Formula  Space group  Method  Heat of formation [eV atom⁻¹]
MnSn2O6  P42/mnm  r²SCAN+U+rVV10  -1.91
Zn2Ga2O5  R3m  r²SCAN  -1.84
triclinic Na₂HfSi₂O₇  P1̄, #2  r²SCAN+rVV10  -3.06
hexagonal Ce₅Ge₃C  P6₃/mcm, #193  r²SCAN  -0.72
tetragonal La₅Pd₂Sb  I4/mcm, #140  r²SCAN  -0.79
Pd3Sn2Sb  Pnma  r²SCAN+rVV10  -0.50
orthorhombic Er₂Ni₂Al  Immm, #71  r²SCAN  -0.58
SnVO4  I41md  r²SCAN+U  -2.18